DFT results

Task: estimate the r²SCAN result for FeScC₂ (P6₃/mmc, #194).
Answer: shear modulus of elasticity 122 GPa and Young's modulus 300 GPa